Simulation summary

- bare tungsten(110), reaction Mo(C6H6)2 → C12H11Mo* + H* (by C-H scission) at a full inhibitor layer of aniline (bound by aniline → C6H6N* + ½ H2; 2.7 per nm²), slab cell with a surface area of 1.48 nm²: optB88-vdW//r2SCAN+rVV10 (remark: not checked against measurements; a structure isn't fully relaxed; the inhibitors move aside, over an unknown barrier) transition-state energy (relative to the separated reactants) 0.63 eV, shift of the transition-state energy by the inhibitor (inhibited less uninhibited surface, each at its best site) 3.49 eV, reaction energy (from the separated reactants to the adsorbed products) -0.26 eV
- amorphous HfO2 with no terminating surface groups, reaction [C6H6N]* + Ru(tmm)(CO)3 → [C6H6N]Ru(tmm)(CO)2* + CO (Ru(tmm)(CO)3 = tricarbonyl(trimethylenemethane)ruthenium) at a full inhibitor layer of aniline (bound by aniline → C6H6N* + H*; 1.7 per nm²), less one molecule per cell,, slab cell with a surface area of 1.19 nm²: HSE06-D3(BJ)//r2SCAN+rVV10 (remark: not checked against measurements; an unconfirmed saddle; one patch of a glass that a learned potential made; the reference layer relaxed to a lower form) transition-state energy (relative to the separated reactants) 0.55 eV, activation barrier (from the adsorbed state) 1.69 eV
- bare TiN(100), reaction RuO4 → RuO3* + O* at a full inhibitor layer of methanethiol (bound by MeSH → CH3S* + ½ H2; 6.2 per nm²), 1.78 nm² cell: r2SCAN+rVV10 (remark: not checked against measurements; from a constrained structure, not a true saddle; includes a rearrangement of the surface) transition-state energy (relative to the separated reactants) -5.28 eV, shift of the transition-state energy by the inhibitor (inhibited less uninhibited surface, each at its best site) 1.71 eV
- bare copper(111), reaction SiH3(NSi2H6) → SiH2(NSi2H6)* + H* at a full inhibitor layer of butanethiol (bound by BuSH → C4H9S* + ½ H2; 6.1 per nm²), slab cell with a surface area of 1.48 nm²: rev-vdW-DF2//r2SCAN+rVV10 (remark: not checked against measurements; a surface atom is drawn up, over an unknown barrier; from a constrained structure, not a true saddle) transition-state energy (relative to the separated reactants) 2.79 eV, activation barrier (from the adsorbed state) 3.11 eV, shift of the transition-state energy by the inhibitor (inhibited less uninhibited surface, each at its best site) 3.32 eV
- bare Ru(10-10), reaction HfCl4 → HfCl3* + Cl* at a full inhibitor layer of aniline (bound by aniline → C6H6N* + ½ H2; 3.3 per nm²), less one molecule per cell,, 0.92 nm² cell: rev-vdW-DF2//r2SCAN+rVV10 (remark: not checked against measurements; its electronic state is in doubt; r2SCAN+rVV10's magnetism here may be an artefact) transition-state energy (relative to the separated reactants) -1.02 eV, activation barrier (from the adsorbed state) 0.41 eV, shift of the transition-state energy by the inhibitor (inhibited less uninhibited surface, each at its best site) 2.68 eV, reaction energy (from the separated reactants to the adsorbed products) -1.82 eV